GeSi9 in I-4 by MACE-MPA-0 (machine-learned potential) → shear modulus (Hill average) 47.97 GPa, Young's modulus (Hill average) 121.0 GPa, elastic constant C11 137.8 GPa, elastic constant C12 51.72 GPa, elastic constant C13 63.74 GPa, elastic constant C33 125.1 GPa
Hf₂IrSi₄Ti in Pm, -1.5% uniaxial strain along [010] by rSCAN → density of states within about 0.2 eV of the Fermi level 0.393 states/eV per atom